Simulation summary

LAK with a full core hole on r²SCAN geometries predicts that an O atom (neighbours Zn at 2.05 Å (which has 5 O), In at 2.18 Å (5 O), In at 2.21 Å (6 O), In at 2.31 Å (6 O)) in amorphous InGaZnO4 of low density (4.75 g/cm³) (defect-free, quenched sample 1, rearranged to a lower form, 1 eV broadening, energy scale calibrated to ZnO's measured peak) (remark: not checked against measurements; a learned potential made the glass) has an O K-edge XAS peak cross-section (1st of 2 peaks) of 1.32 Mb and an O K-edge XAS peak cross-section (peak 2 of 2) of 0.74 Mb. r²SCAN with half a core hole gives an O atom (neighbours Ga at 1.83 Å (which has 5 O), In at 2.09 Å (6 O), In at 2.18 Å (5 O)) in amorphous 4:1:1 indium-gallium-zinc oxide (melt-quench model no. 3, without defects, 1 eV smearing, energy calibration from the experimental ZnO peak position) (remark: not checked against measurements; a learned potential made the glass) an O K-edge XAS peak cross-section (1st of 2 peaks) of 0.79 Mb and an O K-edge XAS peak cross-section (peak 2 of 2) of 1.25 Mb. LAK with a full core hole on r²SCAN geometries predicts that the mean spectrum of 8 random O atoms in amorphous In2O3 (defect-free, quenched sample 4, 1 eV broadening, energy scale calibrated to ZnO's measured peak) (remark: not checked against measurements; a learned potential made the glass) has an O K-edge XAS peak cross-section (1st of 2 peaks) of 1.04 Mb and an O K-edge XAS peak cross-section (peak 2 of 2) of 0.77 Mb. r²SCAN with half a core hole gives an O atom (neighbours Ga at 1.87 Å (which has 4 O), Ga at 1.89 Å (5 O), In at 2.02 Å (5 O)) in a-In-Ga-O (cation ratio In:Ga = 1:1) (melt-quench model no. 3, without defects, 1 eV smearing, energy calibration from the experimental ZnO peak position) (remark: not checked against measurements; a learned potential made the glass) an O K-edge XAS peak cross-section (1st of 3 peaks) of 1.11 Mb, an O K-edge XAS peak cross-section (peak 2 of 3) of 0.96 Mb and an O K-edge XANES peak cross-section (peak 3 of 3) of 0.43 Mb. LAK with a full core hole on r²SCAN geometries gives an O atom (neighbours Zn at 1.95 Å (which has 4 O), In at 2.08 Å (5 O), Ga at 2.15 Å (5 O), Zn at 2.18 Å (5 O)) in amorphous 2:1:2 indium-gallium-zinc oxide (melt-quench model no. 2, without defects, 1 eV smearing, energy calibration from the experimental ZnO peak position) (remark: not checked against measurements; a learned potential made the glass) an O K-edge XAS peak cross-section (1st of 4 peaks) of 0.78 Mb, an O K-edge XAS peak cross-section (peak 2 of 4) of 0.79 Mb, an O K-edge XANES peak cross-section (peak 3 of 4) of 0.73 Mb and an O K-edge NEXAFS peak height (absolute cross section, 4th of 4 peaks) of 0.38 Mb. r²SCAN with a full core hole predicts that an O atom (neighbours Ga at 1.86 Å (which has 4 O), Zn at 2.07 Å (4 O), Zn at 2.09 Å (4 O), In at 2.19 Å (5 O); 2.15 Å from the defect) at an O vacancy (charge 0; the missing O was bonded to 1 In, 1 Ga and 1 Zn; nearest metals In at 1.9 Å, Zn at 2.0 Å, Ga at 2.0 Å, Zn at 3.2 Å and Zn at 3.3 Å) in amorphous 1:1:4 indium-gallium-zinc oxide (1 eV broadening, energies calibrated against the measured ZnO peak) (remark: not checked against measurements; a learned potential made the glass; it may ionize in a larger cell) has an O K-edge XAS peak cross-section (1st of 3 peaks) of 1.09 Mb, an O K-edge XAS peak cross-section (peak 2 of 3) of 0.62 Mb and an O K-edge XANES peak cross-section (peak 3 of 3) of 0.64 Mb. r²SCAN with a full core hole predicts that an O atom (neighbours Ga at 1.86 Å (which has 4 O), Zn at 1.93 Å (4 O), Zn at 1.98 Å (4 O), Zn at 2.27 Å (4 O); 2.73 Å from the defect) at an O vacancy (charge 0; the missing O was bonded to 1 Ga and 2 Zn; nearest metals Ga at 1.5 Å, Zn at 1.6 Å, Zn at 1.7 Å, Zn at 3.2 Å and Ga at 3.3 Å) in amorphous 1:1:2 indium-gallium-zinc oxide (1 eV broadening, energies calibrated against the measured ZnO peak) (remark: not checked against measurements; a learned potential made the glass) has an O K-edge XAS peak cross-section (1st of 2 peaks) of 1.20 Mb and an O K-edge XAS peak cross-section (peak 2 of 2) of 0.36 Mb. r²SCAN with half a core hole gives the mean spectrum of 8 random O atoms in amorphous In-Ga-Zn oxide (In:Ga:Zn = 1:2:1) (defect-free, quenched sample 4, 1 eV broadening, energy scale calibrated to ZnO's measured peak) (remark: not checked against measurements; a learned potential made the glass) an O K-edge XAS peak cross-section (1st of 2 peaks) of 1.00 Mb and an O K-edge XAS peak cross-section (peak 2 of 2) of 0.98 Mb. r²SCAN with a full core hole predicts that an O atom (neighbours Zn at 1.96 Å (which has 4 O), Zn at 2.02 Å (4 O), In at 2.09 Å (4 O), Zn at 2.10 Å (4 O); 2.3 Å from the defect) at an O vacancy (charge 0; the missing O was bonded to 2 In and 2 Zn; nearest metals Zn at 2.1 Å, In at 2.3 Å, Zn at 2.3 Å, In at 2.5 Å and Zn at 2.9 Å) in amorphous In-Ga-Zn oxide (In:Ga:Zn = 5:1:6) (1 eV broadening, energy scale calibrated to ZnO's measured peak) (remark: not checked against measurements; a learned potential made the glass; it may ionize in a larger cell) has an O K-edge XAS peak cross-section (1st of 3 peaks) of 0.86 Mb, an O K-edge XAS peak cross-section (peak 2 of 3) of 0.83 Mb and an O K-edge XANES peak cross-section (peak 3 of 3) of 0.55 Mb. LAK with a full core hole on r²SCAN geometries gives an O atom (neighbours Zn at 1.93 Å (which has 4 O), Zn at 1.96 Å (4 O), Zn at 2.01 Å (4 O), In at 2.22 Å (6 O)) in amorphous In-Zn oxide (In:Zn = 1:1) (defect-free, quenched sample 3, 1 eV broadening, energy scale calibrated to ZnO's measured peak) (remark: not checked against measurements; a learned potential made the glass) an O K-edge XAS peak cross-section (1st of 2 peaks) of 0.88 Mb and an O K-edge XAS peak cross-section (peak 2 of 2) of 0.99 Mb. r²SCAN with half a core hole gives an O atom (neighbours In at 2.17 Å (which has 6 O), In at 2.18 Å (5 O), In at 2.33 Å (7 O), In at 2.59 Å (6 O)) in amorphous 10:1:1 indium-gallium-zinc oxide (melt-quench model no. 2, without defects, 1 eV smearing, energy calibration from the experimental ZnO peak position) (remark: not checked against measurements; a learned potential made the glass) an O K-edge XAS peak cross-section (1st of 3 peaks) of 1.31 Mb, an O K-edge XAS peak cross-section (peak 2 of 3) of 0.92 Mb and an O K-edge XANES peak cross-section (peak 3 of 3) of 0.64 Mb. r²SCAN with a full core hole predicts that an O atom (neighbours In at 2.06 Å (which has 4 O), In at 2.07 Å (5 O), In at 2.17 Å (5 O); 2.08 Å from the defect) at an O vacancy (charge +2; the missing O was bonded to 2 In and 1 Ga; nearest metals In at 2.3 Å, In at 2.4 Å, Ga at 2.6 Å, Zn at 3.4 Å and Ga at 3.5 Å) in amorphous In-Ga-Zn oxide (In:Ga:Zn = 3:1:2) (1 eV broadening, energy scale calibrated to ZnO's measured peak) (remark: not checked against measurements; a learned potential made the glass) has an O K-edge XAS peak cross-section (1st of 3 peaks) of 0.87 Mb, an O K-edge XAS peak cross-section (peak 2 of 3) of 0.69 Mb and an O K-edge XANES peak cross-section (peak 3 of 3) of 0.52 Mb. LAK with a full core hole on r²SCAN geometries gives an O atom (neighbours Zn at 1.91 Å (which has 4 O), In at 2.10 Å (5 O), Zn at 2.19 Å (5 O), In at 2.34 Å (6 O)) in amorphous 5:1:3 indium-gallium-zinc oxide (melt-quench model no. 4, without defects, 1 eV smearing, energy calibration from the experimental ZnO peak position) (remark: not checked against measurements; a learned potential made the glass) an O K-edge XAS peak cross-section (1st of 4 peaks) of 0.87 Mb, an O K-edge XAS peak cross-section (peak 2 of 4) of 0.64 Mb, an O K-edge XANES peak cross-section (peak 3 of 4) of 0.54 Mb and an O K-edge NEXAFS peak height (absolute cross section, 4th of 4 peaks) of 0.48 Mb. r²SCAN with half a core hole gives an O atom (of a hydroxyl; neighbours Ga at 1.91 Å (which has 4 O), Ga at 1.95 Å (4 O); H at 0.993 Å; 0.99 Å from the defect) at interstitial H (charge +1; as a hydroxyl; nearest metals Ga at 2.4 Å, Ga at 2.5 Å, Ga at 2.5 Å, Ga at 2.7 Å and In at 3.2 Å) in amorphous 1:3:2 indium-gallium-zinc oxide (1 eV broadening, energies calibrated against the measured ZnO peak) (remark: not checked against measurements; a learned potential made the glass) an O K-edge XAS peak cross-section (1st of 3 peaks) of 0.81 Mb, an O K-edge XAS peak cross-section (peak 2 of 3) of 1.38 Mb and an O K-edge XANES peak cross-section (peak 3 of 3) of 1.58 Mb. r²SCAN with a full core hole predicts that an O atom (neighbours Ga at 1.88 Å (which has 4 O), Ga at 1.94 Å (5 O), In at 2.12 Å (5 O); 2.93 Å from the defect) at an O vacancy (charge 0; the missing O was bonded to 3 In and 1 Ga; nearest metals Ga at 1.6 Å, In at 1.9 Å, In at 2.4 Å, In at 2.5 Å and In at 3.7 Å) in a-In-Ga-O (cation ratio In:Ga = 3:1) (1 eV broadening, energies calibrated against the measured ZnO peak) (remark: not checked against measurements; a learned potential made the glass) has an O K-edge XAS peak cross-section (1st of 5 peaks) of 0.82 Mb, an O K-edge XAS peak cross-section (peak 2 of 5) of 0.76 Mb, an O K-edge XANES peak cross-section (peak 3 of 5) of 0.70 Mb, an O K-edge NEXAFS peak height (absolute cross section, 4th of 5 peaks) of 0.63 Mb and an O K-edge NEXAFS peak height (absolute cross section, 5th of 5 peaks) of 0.67 Mb.